{"formula": "Sr3Ga2O6", "sg": "I4/mmm", "xc": "DFT (LDA)", "bulk modulus K [GPa]": 136}